DFT results

Calculations on ordered YMg1.5Zn1.5 in R3m, #160 with r2SCAN meta-GGA yield a ρ of 4.49 g/cm3, an energy relative to competing phases of 16 meV/atom, a cohesive energy per atom of 2.51 eV per atom and a density of states at the Fermi level of 0.35 per eV per atom.

With r²SCAN+rVV10, we obtain for Sn2La4I3 in P-3m1, #164 a ρ of 5.70 g/cm3, an energy relative to competing phases of 15 meV/atom, a cohesive energy per atom of 4.45 eV per atom and a density of states at the Fermi level of 0.33 per eV per atom.

With r2SCAN meta-GGA, we obtain for Ga5Cu3Sr2 in Ibam, #72 a ρ of 6.21 g/cm3, an energy relative to competing phases of 37 meV/atom, a cohesive energy per atom of 3.32 eV per atom and a density of states at the Fermi level of 0.37 per eV per atom.

With r2SCAN meta-GGA, we obtain for SnGaAgSe4 in I-4, #82 a ρ of 5.28 g/cm3, an energy relative to competing phases of 2 meV/atom and a cohesive energy per atom of 3.22 eV per atom. As measured, SnGaAgSe4 (tetragonal) has a density of 5.419 g/cm³ (calculated from X-ray cell).